Computed values

Crystal; Case; Method; Remark; Result
SiBCN glass (H atomic fraction 8%, model stoichiometry Si28B24N54C8H10); one CH4 molecule, at one cell's bottleneck, in a ring of 3 Si, 4 B, 1 C and 6 N atoms, centred 1.37 Å from the nearest atom of the undisturbed glass, closest contact H to H 1.90 Å, at the transition state; r2SCAN+rVV10; "the glass is a bond-switching model; for the intact gas, which may also react with the glass"; "highest harmonic vibrational wavenumber of the guest in the rigid glass 3240 cm⁻¹; 2nd highest harmonic frequency of the guest (host atoms fixed) 3200 cm⁻¹; 3rd highest harmonic normal-mode frequency of the gas species with the glass network fixed 3170 cm⁻¹; 4th highest harmonic normal-mode frequency of the gas species with the glass network fixed 3050 cm⁻¹; 5th highest harmonic normal-mode frequency of the gas species with the glass network fixed 1580 cm⁻¹; 6th highest harmonic normal-mode frequency of the gas species with the glass network fixed 1570 cm⁻¹"
carbon-doped oxide (SiCOH) with one CH3 per Si (amorphous Si22C22O33H66 model); one HCl molecule, TS structure, migration bottleneck in one model cell, d(center–nearest atom) = 1.46 Å in the pristine glass, shortest contact r(H···H) = 2.29 Å; r2SCAN+rVV10; "the glass is a bond-switching model; the top is approximate, as no saddle converged"; "highest harmonic vibrational wavenumber of the guest in the rigid glass 2900 cm⁻¹; 2nd highest harmonic frequency of the guest (host atoms fixed) 330 cm⁻¹; 3rd highest harmonic normal-mode frequency of the gas species with the glass network fixed 190 cm⁻¹; 4th highest harmonic normal-mode frequency of the gas species with the glass network fixed 120 cm⁻¹; 5th highest harmonic normal-mode frequency of the gas species with the glass network fixed 80 cm⁻¹"
SiO2 with an amorphous structure; one H2 molecule, saddle point at a single cell's diffusion bottleneck, in an Si7O7 ring, centered 2.05 Å from the closest atom of the guest-free glass, closest contact d(H–O) = 2.40 Å; r2SCAN+rVV10; a learned potential made the glass; "highest harmonic vibrational wavenumber of the guest in the rigid glass 4420 cm⁻¹; 2nd highest harmonic frequency of the guest (host atoms fixed) 670 cm⁻¹; 3rd highest harmonic normal-mode frequency of the gas species with the glass network fixed 410 cm⁻¹; 4th highest harmonic normal-mode frequency of the gas species with the glass network fixed 340 cm⁻¹; 5th highest harmonic normal-mode frequency of the gas species with the glass network fixed 260 cm⁻¹"
hydrogenated amorphous silicon, with 10% H (modelled as H12Si108); one Ar atom, at one cell's lowest site, centred 2.48 Å from the nearest atom of the undisturbed glass, closest contact Ar to H 2.63 Å, at rest; r2SCAN+rVV10; a learned potential made the glass; "highest harmonic vibrational wavenumber of the guest in the rigid glass 110 cm⁻¹; 2nd highest harmonic frequency of the guest (host atoms fixed) 70 cm⁻¹; 3rd highest harmonic normal-mode frequency of the gas species with the glass network fixed 40 cm⁻¹"
a-C:H with 36 at.% H (modeled as C96H54); one Xe atom, solute at rest in its lowest-energy site in one amorphous cell, centred 2.94 Å from the nearest atom of the solute-free host, minimum solute–host separation r(Xe–H) = 2.96 Å; r2SCAN+rVV10; the glass is a bond-switching model; "highest harmonic vibrational wavenumber of the guest in the rigid glass 60 cm⁻¹; 2nd highest harmonic frequency of the guest (host atoms fixed) 40 cm⁻¹; 3rd highest harmonic normal-mode frequency of the gas species with the glass network fixed 30 cm⁻¹"
organosilicate glass (SiCOH) with CH2 as a quarter of its bridges (modelled as Si32C16O48H32); one NH3 molecule, at one cell's bottleneck, centred 1.67 Å from the nearest atom of the undisturbed glass, closest contact H to O 2.08 Å, at the transition state; r2SCAN+rVV10; the glass is a bond-switching model; "7th highest harmonic normal-mode frequency of the gas species with the glass network fixed 370 cm⁻¹; 8th highest harmonic normal-mode frequency of the gas species with the glass network fixed 300 cm⁻¹; 9th highest harmonic normal-mode frequency of the gas species with the glass network fixed 210 cm⁻¹; 10th highest harmonic normal-mode frequency of the gas species with the glass network fixed 140 cm⁻¹; 11th highest harmonic normal-mode frequency of the gas species with the glass network fixed 120 cm⁻¹"
hydrogen-free silicon oxycarbide glass with 9 atomic percent carbon (simulated as Si42C10O64); one H2 molecule, solute at rest in its lowest-energy site in one amorphous cell, centred 2.92 Å from the nearest atom of the solute-free host, minimum solute–host separation r(H–O) = 2.63 Å; r2SCAN+rVV10; the glass is a bond-switching model; "highest harmonic vibrational wavenumber of the guest in the rigid glass 4350 cm⁻¹; 2nd highest harmonic frequency of the guest (host atoms fixed) 330 cm⁻¹; 3rd highest harmonic normal-mode frequency of the gas species with the glass network fixed 260 cm⁻¹; 4th highest harmonic normal-mode frequency of the gas species with the glass network fixed 210 cm⁻¹; 5th highest harmonic normal-mode frequency of the gas species with the glass network fixed 190 cm⁻¹"
amorphous GeS2; one Ar atom, at one cell's lowest site, centred 3.01 Å from the nearest atom of the undisturbed glass, closest contact Ar to S 3.46 Å, at rest; r2SCAN+rVV10; a learned potential made the glass; "highest harmonic vibrational wavenumber of the guest in the rigid glass 100 cm⁻¹; 2nd highest harmonic frequency of the guest (host atoms fixed) 60 cm⁻¹; 3rd highest harmonic normal-mode frequency of the gas species with the glass network fixed 50 cm⁻¹"
SiN:H (amorphous, H content 20 at.%, model Si44N62H26); one NH3 molecule, at one cell's bottleneck, in a ring of 7 Si and 7 N atoms, centred 1.45 Å from the nearest atom of the undisturbed glass, closest contact H to H 1.67 Å, at the transition state; r2SCAN+rVV10; "the glass is a bond-switching model; bonds of the glass change; for the intact gas, which may also react with the glass; a lower path may be missing"; "highest harmonic vibrational wavenumber of the guest in the rigid glass 3620 cm⁻¹; 2nd highest harmonic frequency of the guest (host atoms fixed) 3530 cm⁻¹; 3rd highest harmonic normal-mode frequency of the gas species with the glass network fixed 3410 cm⁻¹; 4th highest harmonic normal-mode frequency of the gas species with the glass network fixed 1680 cm⁻¹; 5th highest harmonic normal-mode frequency of the gas species with the glass network fixed 1600 cm⁻¹; 6th highest harmonic normal-mode frequency of the gas species with the glass network fixed 1180 cm⁻¹"
phosphosilicate glass with one P to eight Si (modelled as Si32P4O74); one CO2 molecule, at one cell's lowest site, centred 2.64 Å from the nearest atom of the undisturbed glass, closest contact C to O 2.68 Å, at rest; r2SCAN+rVV10; the glass is a bond-switching model; "highest harmonic vibrational wavenumber of the guest in the rigid glass 2420 cm⁻¹; 2nd highest harmonic frequency of the guest (host atoms fixed) 1360 cm⁻¹; 3rd highest harmonic normal-mode frequency of the gas species with the glass network fixed 630 cm⁻¹; 4th highest harmonic normal-mode frequency of the gas species with the glass network fixed 620 cm⁻¹; 5th highest harmonic normal-mode frequency of the gas species with the glass network fixed 190 cm⁻¹; 6th highest harmonic normal-mode frequency of the gas species with the glass network fixed 150 cm⁻¹"
amorphous SiC:H dielectric whose H atomic fraction is 42% (represented by Si40C44H60); one H2O molecule, at one cell's bottleneck, in a ring of 9 Si and 9 C atoms, centred 1.56 Å from the nearest atom of the undisturbed glass, closest contact H to H 1.46 Å, at the transition state; r2SCAN+rVV10; "the glass is a bond-switching model; a lower path may be missing"; "7th highest harmonic normal-mode frequency of the gas species with the glass network fixed 350 cm⁻¹; 8th highest harmonic normal-mode frequency of the gas species with the glass network fixed 240 cm⁻¹"
porous OSG low-k dielectric (SiCOH) with Si:CH3 = 3:2 (represented by Si27C18O45H54); one HF molecule, solute at rest in its lowest-energy site in one amorphous cell, centred 2.62 Å from the nearest atom of the solute-free host, minimum solute–host separation r(H–O) = 1.66 Å; r2SCAN+rVV10; the glass is a bond-switching model; "highest harmonic vibrational wavenumber of the guest in the rigid glass 3460 cm⁻¹; 2nd highest harmonic frequency of the guest (host atoms fixed) 800 cm⁻¹; 3rd highest harmonic normal-mode frequency of the gas species with the glass network fixed 700 cm⁻¹; 4th highest harmonic normal-mode frequency of the gas species with the glass network fixed 180 cm⁻¹; 5th highest harmonic normal-mode frequency of the gas species with the glass network fixed 70 cm⁻¹; 6th highest harmonic normal-mode frequency of the gas species with the glass network fixed 40 cm⁻¹"
Si4O5N2 with an amorphous structure; one CH4 molecule, solute at rest in its lowest-energy site in one amorphous cell, centred 3.21 Å from the nearest atom of the solute-free host, minimum solute–host separation r(H–O) = 2.49 Å; r2SCAN+rVV10; a learned potential made the glass; "7th highest harmonic normal-mode frequency of the gas species with the glass network fixed 1320 cm⁻¹; 8th highest harmonic normal-mode frequency of the gas species with the glass network fixed 1310 cm⁻¹; 9th highest harmonic normal-mode frequency of the gas species with the glass network fixed 1310 cm⁻¹; 10th highest harmonic normal-mode frequency of the gas species with the glass network fixed 250 cm⁻¹; 11th highest harmonic normal-mode frequency of the gas species with the glass network fixed 200 cm⁻¹; 12th highest harmonic normal-mode frequency of the gas species with the glass network fixed 150 cm⁻¹"
amorphous organosilicate dielectric (SiCOH) averaging 0.33 methyl groups per silicon atom (simulated as Si30C10O55H30); one NH3 molecule, most favorable site in one cell, center to nearest glass atom 2.68 Å before insertion, shortest contact after insertion 2.51 Å for H–H, no thermal motion; r2SCAN+rVV10; the glass is a bond-switching model; "highest harmonic vibrational wavenumber of the guest in the rigid glass 3560 cm⁻¹; 2nd highest harmonic frequency of the guest (host atoms fixed) 3550 cm⁻¹; 3rd highest harmonic normal-mode frequency of the gas species with the glass network fixed 3430 cm⁻¹; 4th highest harmonic normal-mode frequency of the gas species with the glass network fixed 1640 cm⁻¹; 5th highest harmonic normal-mode frequency of the gas species with the glass network fixed 1630 cm⁻¹; 6th highest harmonic normal-mode frequency of the gas species with the glass network fixed 1080 cm⁻¹"
hydrogenated amorphous silicon carbonitride (a-SiCN:H, 39 at.% H, Si36N22C28H54 cell); one CH4 molecule, most favorable site in one cell, center to nearest glass atom 2.17 Å before insertion, shortest contact after insertion 2.11 Å for H–H, no thermal motion; r2SCAN+rVV10; the glass is a bond-switching model; "7th highest harmonic normal-mode frequency of the gas species with the glass network fixed 1320 cm⁻¹; 8th highest harmonic normal-mode frequency of the gas species with the glass network fixed 1310 cm⁻¹; 9th highest harmonic normal-mode frequency of the gas species with the glass network fixed 1310 cm⁻¹; 10th highest harmonic normal-mode frequency of the gas species with the glass network fixed 300 cm⁻¹; 11th highest harmonic normal-mode frequency of the gas species with the glass network fixed 220 cm⁻¹; 12th highest harmonic normal-mode frequency of the gas species with the glass network fixed 190 cm⁻¹"
SiOCN glass (H atomic fraction 11%, model stoichiometry Si40O40N18C10H14); one Cl2 molecule, solute at rest in its lowest-energy site in one amorphous cell, centred 2.32 Å from the nearest atom of the solute-free host, minimum solute–host separation r(Cl–H) = 2.40 Å; r2SCAN+rVV10; "the glass is a bond-switching model; for the intact gas, which may also react with the glass"; "highest harmonic vibrational wavenumber of the guest in the rigid glass 490 cm⁻¹; 2nd highest harmonic frequency of the guest (host atoms fixed) 180 cm⁻¹; 3rd highest harmonic normal-mode frequency of the gas species with the glass network fixed 120 cm⁻¹; 4th highest harmonic normal-mode frequency of the gas species with the glass network fixed 90 cm⁻¹; 5th highest harmonic normal-mode frequency of the gas species with the glass network fixed 80 cm⁻¹; 6th highest harmonic normal-mode frequency of the gas species with the glass network fixed 70 cm⁻¹"